Simulation summary

C6H10Cl4N4Sn (P-1); HSE06+D3; mean atomic volume: 14.1 Å3/atom